{"compound": "Si0.5Ge0.5(100)(2×1) with one Cl per dimer atom", "system": "etch step (*Ge)2GeCl2 → the surface without it + GeCl2(g) (GeCl2 leaving; once the site has reacted with 1 Cl2), at a site where one Ge atom starts bonded to Cl at 2.14, Cl at 2.25, Ge at 2.43, Ge at 2.53 Å, 1.22 nm² cell", "method": "HSE06-D3(BJ)//r²SCAN+rVV10", "remark": "r2SCAN+rVV10 missed its lab check on barriers; a lower path may exist; includes the strain of a crowded layer; one random arrangement of the alloy", "E_a from the initial state of the path [eV]": 0.93, "reverse activation barrier relative to an intermediate [eV]": 0.83, "highest overall barrier between any state and a later state, with the desorption step counted [eV]": 1.10}
{"compound": "OH-terminated α-cristobalite SiO2(101), 4.9 single SiOH/nm²", "system": "reaction O-HfCl3* + iPrOH → O-HfCl2(OiPr)* + HCl (co-reactant's ligand exchange; following O-H* + HfCl4 → O-HfCl3* + HCl; the grafted Hf is bonded to one O and one OH of the surface), cell cross-section 1.63 nm² parallel to the surface", "method": "r²SCAN+rVV10", "remark": "this method missed its lab check on barriers", "activation barrier relative to the adsorbed state [eV]": 0.96, "transition-state energy relative to the separated reactants [eV]": -0.28, "E_b,rev referenced to the adsorbed products [eV]": 0.07, "energetic span δE, max(E_j − E_i) with state j after state i, desorption included [eV]": 1.25}
{"compound": "H-terminated Si(110) (one H per top-layer Si atom)", "system": "reaction Si-H* + BuSH → Si-SBu* + H2 (BuSH = butanethiol), cell footprint 1.25 nm²", "method": "HSE06-D3(BJ)//r²SCAN+rVV10", "remark": "r2SCAN+rVV10 missed its lab check on barriers", "activation energy from the adsorbed state [eV]": 1.82, "transition-state energy relative to the separated reactants [eV]": 1.35}
{"compound": "fluorinated monoclinic HfO2(-111), with 18.3 F per nm²", "system": "ligand transfer F* + Al(C2H5)3 → C2H5* + AlF(C2H5)2, which hands C2H5 to a top Hf atom (originally bonded to 5 F and 3 O), 1.31 nm² cell", "method": "r²SCAN+rVV10", "remark": "this method missed its lab check on barriers; a higher saddle may lie on the way; the starting site has a lower form; the surface is metastable, as it has a lower form", "activation barrier relative to the adsorbed state [eV]": 0.46, "transition-state energy relative to the separated reactants [eV]": -0.52, "reverse barrier height referenced to the adsorbed products [eV]": 0.96, "highest overall barrier between any state and a later state, with the desorption step counted [eV]": 1.63}
{"compound": "Ge(001)-(2×1):Cl surface, apart from the reacting sites", "system": "reaction GeH4(g) → GeH3* + H* (dissociative adsorption) at the two atoms of one dimer (bare Ge and bare Ge), cell cross-section 2.56 nm² parallel to the surface", "method": "RPBE//r²SCAN+rVV10", "remark": "r2SCAN+rVV10 missed its lab check on barriers", "activation barrier relative to the adsorbed state [eV]": 1.08, "transition-state energy relative to the separated reactants [eV]": 0.95}
{"compound": "clean AlN(0001)-(2×2) with Al adatoms", "system": "reaction N2H4(g) → N2H3* + H* (dissociative adsorption; N2H3 goes to the Al rest atom and H to the Al adatom) at an adatom and the nearest rest atom (bare Al and bare Al), cell cross-section 1.00 nm² parallel to the surface", "method": "r²SCAN+rVV10", "remark": "this method missed its lab check on barriers", "activation barrier relative to the adsorbed state [eV]": 0.71, "transition-state energy relative to the separated reactants [eV]": -1.37, "reverse barrier height E_b,rev [eV]": 1.21}
{"compound": "amorphous Si3N4 with 4.3 NH2 and 4.3 NH per nm²", "system": "reaction N-H* + Ru(PhEt)(Et-chd) → N-Ru(Et-chd)(PhEt·H)* (Ru(PhEt)(Et-chd) = (1-ethyl-1,4-cyclohexadiene)(ethylbenzene)ruthenium), 1.16 nm² cell", "method": "r²SCAN+rVV10", "remark": "this method missed its lab check on barriers; a lower path may exist; crowded by its periodic images; its edge-sharing tetrahedra may be unusually reactive; one patch of a glass that a learned potential made; the adsorbed and transition states count from slightly different forms of the surface; the reference surface relaxed to a lower form; the slab has a lower form", "activation energy from the adsorbed state [eV]": 1.97}